DFT results

Crystal	Space group	Theory	Remark	Formation energy from the elements [eV/atom]
MoZr5N5	C2/m	DFT-LDA	doubtful: it includes the strain energy of another functional's geometry	-1.91
U2Fe3Si	P63/mmc	r2SCAN meta-GGA	doubtful: it includes the strain energy of another functional's geometry	-0.13
RhAgCu2	Pmm2	optB88-vdW	doubtful: it includes the strain energy of another functional's geometry	0.13
ScNi2TaO6	R3	r2SCAN meta-GGA	-	-2.52